Computed values

With r2SCAN meta-GGA, we obtain for a sheet of PtV2S6 (space group C2/m) (1 layer) a N(E) within ~0.2 eV of EF of 0.182 states/eV per atom. With GGA-PBEsol, we obtain for the hexagonal Au₂Ag₇(101̄0) surface (space group P6̄2m, #189) (6.9 Å film) (remark: doubtful) a N(E) within ~0.2 eV of EF of 0.256 states/eV per atom. With GGA-PBEsol, we obtain for P at the B position in monoclinic Mg₂B (space group C2/m, #12) (1 in 18) a ΔE_sub of -0.07 eV. With rev-vdW-DF2, we obtain for γ-H₄NBr (space group P4/nmm, #129) a formation energy of -0.59 eV/atom. Experiment gives H4NBr (solid, Pm-3m) a formation enthalpy of -271 kJ/mol (298 K). With DFT-LDA, we obtain for a neutral Se vacancy defect in orthorhombic Zn₃SSeTe (space group Imm2, #44) (30-atom cell, from the pure elements) (remark: doubtful: it includes the strain energy of another functional's geometry) an E_form of 3.86 eV. With WC, we obtain for the (10-10) surface of Sc3Cu4Si2 (space group P-62m) (11.0 Å film) (remark: doubtful: it includes the strain energy of another functional's geometry) a surface energy γ of 2.10 J/m^2. With HSE06 hybrid DFT, we obtain for Sb at the Pb position in tetragonal Y₂Au₂Pb (space group P4₂/mnm, #136) (1 in 8) (remark: doubtful: it includes the strain energy of another functional's geometry) a ΔE_sub of -0.39 eV. Calculations on a (311)-oriented slab of lithium oxide (about 14 Å thick, with Ag for the outermost Li) with HSE06 hybrid DFT yield a theoretical smallest direct gap of 2.131 eV.